Simulation summary

Within CHGNet 0.3.0 (machine-learned potential), NbSiC2 (space group P3m1) (-0.75% [1-100] uniaxial strain) is found to have an atomic volume of 12.3 Å³ per atom.
ordered Nb0.5Ta0.5Al3 (space group Cmmm) was studied in MACE-MPA-0 (machine-learned potential), where its atomic volume equals 15.3 Å³ per atom.